Simulation summary

Au3TaSe4 (P-43m) by CAM-B3LYP => calculated max. energy gap near E<sub>F</sub> 3.680 eV, calculated gap between the highest occupied and lowest unoccupied levels 3.680 eV